Simulation summary

* Ti$_2$Pd$_2$Au$_2$InAl (P-4m2), neutral indium-on-palladium antisite defect (In$_{Pd}$), 32-atom cell, from the pure elements: r2SCAN formation energy 1.76 eV
* Sr5Ge2Si (I4/mcm), neutral N interstitial, 32-atom cell, from the pure elements: SG4 (remark: doubtful: it includes the strain energy of another functional's geometry) formation energy -0.89 eV